{"formula": "amorphous SiO2 surface with an OH density of 4.1 nm⁻²", "case": "(cyclopentadienyl)tris(dimethylamido)hafnium adsorbed on a full inhibitor layer of CF3COOH (bound by CF3COOH + OH* → C2O2F3* + H2O; 3.4 per nm²), 1.45 nm² cell", "xc": "r²SCAN+rVV10", "remark": "one patch of a glass that a learned potential made; the adsorbed precursor has a lower state, perhaps behind a barrier; the slab has a lower form", "net Bader charge of the adsorbed molecule [e]": 0.06}